When MnP-type MoAs (biaxially strained by +2% in the (001) plane) is calculated with DFT-HSE06, the density of states N(E) averaged over approximately EF ± 0.2 eV is 0.362 states/eV per atom, the strain energy per atom is 10.54 meV/atom and the mean biaxial stress (tension positive) is 5.055 GPa. We ran DFT-HSE06 on hexagonal Mo₄AlGeC₂ [P6̄m2, hexagonal] (fixed Nb₄AlGeC₂ cell) and found that its density of states N(E) averaged over approximately EF ± 0.2 eV is 0.443 states/eV per atom, its modulus of rigidity (Hill average) is 78.76 GPa, its E_Hill is 200.3 GPa, its elastic stiffness c11 is 251.9 GPa, its elastic stiffness c12 is 81.64 GPa and its elastic stiffness c13 is 97.56 GPa. We ran rSCAN on cubic NbRh₂ [Fd3̄m, cubic] and found that its density of states N(E) averaged over approximately EF ± 0.2 eV is 1.403 states/eV per atom. When trigonal TiMo₂S₄Te₂ [P3m1, trigonal] is calculated with rev-vdW-DF2, the density of states N(E) averaged over approximately EF ± 0.2 eV is 0.384 states/eV per atom. When cubic MnIrCoGe [F4̄3m, cubic] is calculated with r2SCAN+SOC, the density of states N(E) averaged over approximately EF ± 0.2 eV is 0.251 states/eV per atom, the maximum atom-resolved spin moment is 3.524 μB and the maximum absolute site-resolved orbital moment m_orb is 0.045 μB. When cubic Nb₆GaGe [Pm3̄, cubic] is calculated with DFT-HSE06, the density of states N(E) averaged over approximately EF ± 0.2 eV is 0.862 states/eV per atom. We ran DFT-PBEsol on monoclinic UV₂O₆ [C2/m, monoclinic] (remark: doubtful) and found that its density of states N(E) averaged over approximately EF ± 0.2 eV is 0.998 states/eV per atom and its spin polarization ratio near the Fermi energy is 99.95 %. We ran AM05 on trigonal In₃BN₂P₂ [P3m1, trigonal] (pressurized to 1.5 GPa) and found that its density of states N(E) averaged over approximately EF ± 0.2 eV is 0.100 states/eV per atom. We ran AM05 on monoclinic Hf₃Ta₂Co₂ [C2/m, monoclinic] (pressurized to 8 GPa) and found that its density of states N(E) averaged over approximately EF ± 0.2 eV is 0.780 states/eV per atom. When tetragonal O [I4/mmm, tetragonal] (pressure: 4 GPa, input space group: Fmmm) is calculated with r2SCAN+D3(BJ) (remark: doubtful: the cell's symmetry or starting geometry may have kept it from a lower structure), the density of states N(E) averaged over approximately EF ± 0.2 eV is 0.354 states/eV per atom, the ⟨vF⟩ is 6.030 10⁵ m/s and the enthalpy with the I4/mmm phase taken as zero is 0.000 meV/atom. We ran DFT-r2SCAN on tetragonal LiFeO₂ [I4₁/amd, tetragonal] and found that its density of states N(E) averaged over approximately EF ± 0.2 eV is 0.190 states/eV per atom, its spin polarization ratio near the Fermi energy is -5.23 % and its maximum atom-resolved spin moment is 4.078 μB. When it is measured, the ordered moment is 4.5 μB (tetragonal, for Fe, 77 K). We ran LDA+SOC on rhombohedral AlSb [R3̄m, rhombohedral] (pressurized to 2 GPa) and found that its density of states N(E) averaged over approximately EF ± 0.2 eV is 0.517 states/eV per atom and its ⟨vF⟩ is 13.48 10⁵ m/s. We ran DFT (LDA) on AuCu3-type LuPd₃ and found that its density of states N(E) averaged over approximately EF ± 0.2 eV is 0.624 states/eV per atom and its ⟨vF⟩ is 3.954 10⁵ m/s. When antiperovskite Sc₃InN (pressurized to 3 GPa) is calculated with DFT (LDA), the density of states N(E) averaged over approximately EF ± 0.2 eV is 0.464 states/eV per atom. When ScFe4Ga [F-43m] (spins tetrahedral) is calculated with WC, the density of states N(E) averaged over approximately EF ± 0.2 eV is 1.112 states/eV per atom, the maximum atom-resolved spin moment is 1.314 μB and the relative energy ΔE (FM start = 0) is 153.0 meV per Fe atom. We ran DFT-r2SCAN on hexagonal Pt₂Si₃ [P6₃/mmc, hexagonal] (biaxially strained by +2% in the (101̄0) plane) and found that its density of states N(E) averaged over approximately EF ± 0.2 eV is 0.268 states/eV per atom and its mean biaxial stress (tension positive) is 5.178 GPa. We ran DFT-PBEsol on Pt2Sn3 [P21/m] and found that its density of states N(E) averaged over approximately EF ± 0.2 eV is 0.337 states/eV per atom. When rhombohedral Sc₂Rh₄ZnGe [R3̄m, rhombohedral] is calculated with DFT-HSE06, the density of states N(E) averaged over approximately EF ± 0.2 eV is 0.107 states/eV per atom. When orthorhombic VRhCoIr [Pmmm, orthorhombic] is calculated with DFT-PBEsol, the density of states N(E) averaged over approximately EF ± 0.2 eV is 0.624 states/eV per atom and the ⟨vF⟩ is 4.098 10⁵ m/s. We ran DFT-HSE06 on hexagonal Ta₂N [P3̄1m, trigonal] (uniaxial strain ε = -2.4% along [11̄00]) and found that its density of states N(E) averaged over approximately EF ± 0.2 eV is 0.274 states/eV per atom and its uniaxial normal stress (compression negative) is -9.518 GPa. When orthorhombic ordered Sn₀.₂₅Ge₀.₇₅S [Pmmm, orthorhombic] is calculated with DFT-PBEsol, the density of states N(E) averaged over approximately EF ± 0.2 eV is 0.036 states/eV per atom. When hexagonal MgYPd [P6̄2m, hexagonal] is calculated with SCAN, the density of states N(E) averaged over approximately EF ± 0.2 eV is 0.761 states/eV per atom. We ran DFT-r2SCAN on tetragonal ordered Ta₀.₅Nb₀.₅Mo₄ [P4/m, tetragonal] (biaxially strained by -1% in the (100) plane) and found that its density of states N(E) averaged over approximately EF ± 0.2 eV is 0.464 states/eV per atom, its strain energy per atom is 4.350 meV/atom and its mean biaxial stress (tension positive) is -4.463 GPa. We ran DFT (LDA) on SrFe2S6 [P-31m] and found that its density of states N(E) averaged over approximately EF ± 0.2 eV is 0.459 states/eV per atom.